Calculated properties

Co2PtNi3 in R-3m / EAM (force field) / compression modulus: 200 GPa
Fe7Ni2 in P-31m / MACE-MPA-0 (machine-learned potential) / compression modulus: 131 GPa
SrMoFeP2 in I-4m2 / r2SCAN / compression modulus: 88 GPa
In2SeS in P21/m / PET-OMAD-S+D3(BJ) (machine-learned potential) / compression modulus: 35 GPa
MnNiSe2O8 in P-3m1 / HSE12s (remark: not the ground state) / compression modulus: 95 GPa
Hf2Ti2Si3 in C2/m / MACE-MPA-0 (machine-learned potential) / compression modulus: 141 GPa
Ga2SSeTe in Cm / vdW-DF2 / compression modulus: 25 GPa
Na4WO5 in I4 / r2SCAN / compression modulus: 50 GPa
Ag3InSn2 in P6/mmm / MACE-MPA-0 (machine-learned potential) / compression modulus: 47 GPa
Ta2FeCu in P4/mmm, at the lattice parameters of Hf2FeCu / PBEsol / compression modulus: 141 GPa
LiSr2CuO4 in P4/mmm / MACE-MPA-0 (machine-learned potential) / compression modulus: 97 GPa
Ca5N2SeS in Cm / SevenNet-0+D3(BJ) (machine-learned potential) / compression modulus: 60 GPa
Ba4TiRu3O12 in R-3m / MACE-MPA-0 (machine-learned potential) / compression modulus: 107 GPa
sodium antimonite in C2/c / MACE-MPA-0 (machine-learned potential) / compression modulus: 37 GPa
Al4NPAs2 in P-4m2 / MACE-MPA-0 (machine-learned potential) (remark: doubtful: it relaxed to a cell whose proportions differ from the given one's by over 8%) / compression modulus: 95 GPa
Ti3MoMn4 in Fmmm / SevenNet-0 (machine-learned potential) / compression modulus: 189 GPa
BaAl2Ga2O7 in P63/m, at 4.5 GPa / PBEsol / compression modulus: 171 GPa
In2Ga3P4As in R3m / PET-OMAD-S (machine-learned potential) / compression modulus: 69 GPa
Zn2VSe4 in I-4 / MACE-MPA-0 (machine-learned potential) / compression modulus: 30 GPa
Fe3PtPd4 in Pmmm / EAM (force field) / compression modulus: 182 GPa
Ti2Fe2Rh2SiAl in P-4m2, on the lattice of Ti2Fe2Rh2GaAl / PET-OMat-S (machine-learned potential) / compression modulus: 192 GPa
ZrCr3Al2C2 in P3m1 / PET-OMat-S (machine-learned potential) / compression modulus: 136 GPa
Ag2AlGaS4 in I-4 / PET-MAD-S 1.6+D3(BJ) (machine-learned potential) / compression modulus: 65 GPa
Sc5RhZn4 in P4/mmm / SevenNet-l3i5 (machine-learned potential) / compression modulus: 80 GPa
LiSr2AuO4 in P4/mmm / PBEsol / compression modulus: 97 GPa
Hg2Zn4S3Se3 in P3m1 / MACE-MPA-0+D3(BJ) (machine-learned potential) / compression modulus: 63 GPa
Sr2Ta2O7 in C2/m / PBEsol / compression modulus: 89 GPa
calcium astatide in P-3m1 / r²SCAN+D3(BJ) / compression modulus: 13 GPa
Ca2MgAuN in P4/mmm / HSE06 / compression modulus: 64 GPa
TiCoPtZn in F-43m, at the lattice parameters of TiCoNiZn / GAM / compression modulus: 246 GPa
ferric arsenate in C2 / PET-OMat-S (machine-learned potential) / compression modulus: 16 GPa
MgCd3Zn2Se6 in P3m1 / PBEsol / compression modulus: 54 GPa